DFT results

| crystal | case | functional | remark | bond length between adsorbate Br and surface Ru [Å] | vertical position with respect to the top non-H surface atom prior to adsorption [Å] |
|---|---|---|---|---|---|
| ruthenium (0001) bearing a complete H adlayer in the fcc positions | Br atom (bonded to Ru of the surface) of reacted Br2 (split into 2 × Br (on Ru)), at a coverage of 0.99/nm² | r2SCAN+rVV10 | other products may be lower | 2.67 | 2.8 |